DFT results

## wurtzite GaN (space group P63mc), Li on Ga's site next to Mn on Ga's site, charge +1, spin 1/2, about Cs symmetry, nucleus: Mn with 4 N at 1.72 to 1.83 Å, part of the defect and with the most spin
hybrid DFT (HSE06) results
remark: not checked against measurements; the ground state is unsure; may not be the lowest state of this charge; may be spin-contaminated
nuclear quadrupole coupling constant of ⁵⁵Mn: 14.5 MHz
asymmetry of the EFG tensor: 0.74